Simulation summary

crystal; space group; theory; D(E) averaged from about 0.2 eV below to about 0.2 eV above EF [states/eV per atom]; mean Fermi speed [10⁵ m/s]
TeSe2; Cmmm, orthorhombic; DFT (LDA); 0.643; 4.289